LDA run on hexagonal Ta4Cu3 in P6/mmm finished: calculated band gap = 0.00 eV
PBEsol run on orthorhombic Cd4Hg2SeSTe4 in C222 finished: calculated band gap = 0.00 eV
r2SCAN run on Cs2CuAuBr6 in I4/mmm, (100) surface, 11.3 Å film finished: calculated band gap = 0.55 eV
HSE06 run on tetragonal Ti4Co in I4/m finished: calculated band gap = 0.00 eV
PBEsol+D3 run on monoclinic gallium telluride finished: calculated band gap = 0.94 eV; vs experiment: band gap = 1.8 eV (layered, 0 K)
r2SCAN run on monoclinic ordered KHf0.5Ti0.5S2 in P2/m finished: calculated band gap = 0.00 eV
HSEsol run on trigonal FeCo3Pd2 in P3m1, (11-20) facet, slab thickness = 6.5 Å finished: calculated band gap = 0.00 eV
HSE06 run on CoTeI in P21/m finished: calculated band gap = 1.02 eV
PBEsol run on triclinic Mg2Pt3Pd8 in P-1, (010) facet, slab thickness = 5.9 Å finished: calculated band gap = 0.00 eV
PBEsol run on Ta3Nb3S8 in Pm finished: calculated band gap = 0.00 eV
HISS+SOC run on NiBi4 in P4/nbm finished: calculated band gap = 0.00 eV
PBEsol run on orthorhombic NbRhAs2 in Pnma, (100) facet, slab thickness = 8.5 Å finished: calculated band gap = 0.00 eV
HSE06 run on rock salt lead polonide, (001) facet, slab thickness = 13.1 Å finished: calculated band gap = 1.17 eV
MVS run on tetragonal SrRhGa in P4/nmm finished: calculated band gap = 0.00 eV
HSE06 run on tetragonal Hf5MoFe4 in P4/mmm, (110) facet, slab thickness = 6.6 Å finished: calculated band gap = 0.00 eV
rVV10+SOC run on orthorhombic Fe2Pt3Al in Cmmm finished: calculated band gap = 0.00 eV